Simulation summary

* HfNi₂ (Fd3̄m), on the lattice of HfZn2: PET-OMat-S (machine-learned potential) (remark: without LO-TO splitting) highest phonon wavenumber at q = 0 (without LO–TO splitting) 225 cm⁻¹